Calculated properties

* Y2Ge2O7 (space group C2/m): MACE-MPA-0 (machine-learned potential) ΔEf -2.77 eV/atom
* ordered In0.5Ga0.5As0.5Sb0.5 (space group R3m), point defect Sn_Sb, sublattice concentration 1/7: DFT (PBE) energy of substitution 0.66 eV
* ScHf3 (space group P63/mmc), (0001) surface, 5.0 Å film: PW91 density of electronic states g(E) within roughly 0.2 eV on either side of the Fermi level 1.740 states/eV per atom
* Na2ZnGeO4(010) (space group C222_1), thickness t = 7.7 Å: PBEsol+D3 (remark: doubtful: it includes the strain energy of another functional's geometry) γ_surf 1.29 J/m2